Calculated properties

compound  system  functional  remark  result
hydroxylated (101) face of α-cristobalite (SiO2) bearing 4.9 Q³ silanols per nm²  etch step (*NH)SiF3 + H2O(g) → *NH2 + SiF3(OH)(g) (H2O breaking the last Si-N back bond), 1.63 nm² cell  rev-vdW-DF2//r2SCAN+rVV10  not checked against measurements  adsorption energy before reaction (negative if bound) -0.74 eV; reaction energy (from the separated reactants to the separated products) -0.11 eV; reaction energy (from the separated reactants to the separated products, at the best site found) -0.34 eV; reaction energy (from the separated reactants to the adsorbed products, before desorption) -1.09 eV
formation of the PH2⁺/H⁻ ion pair in electron collisions with free PH3 molecules  -  PBE0-D3(BJ)//ωB97X-D3(BJ)  not checked against measurements  thermochemical threshold energy at 0 K 12.77 eV
gaseous VO(NH2)⁻  quartet, anion of: amidooxovanadium  B2GP-PLYP-D3(BJ)//ωB97X-D3(BJ)  the doublet is spin-contaminated, so the true gap may differ much  electronic energy of the doublet relative to the quartet 0.41 eV
amorphous In-Ga-Zn-O (In:Ga:Zn = 3:1:2)  In atom (neighbours O at 2.08, 2.10, 2.13, 2.21, 2.35 and 2.56 Å; nearest metal Zn at 3.08 Å; 3.9 Å from the defect) at interstitial H (charge 0; as H on metal; nearest metals Zn at 1.7 Å, Zn at 1.9 Å, Zn at 2.7 Å, In at 3.0 Å and Zn at 3.1 Å)  DFT (r2SCAN)  a learned potential made the glass; the structure isn't a minimum in HSE06; this method's Ga and In couplings were 30 to 70% too small in two measured radicals; the isotropic part lacks core polarization; this form is never the stable one in HSE06  isotropic ¹¹⁵In hyperfine coupling 76.4 MHz; principal ¹¹⁵In hyperfine value (smallest in size) 71.0 MHz; principal ¹¹⁵In hyperfine value (middle in size) 71.6 MHz; principal ¹¹⁵In hyperfine value (largest in size) 86.5 MHz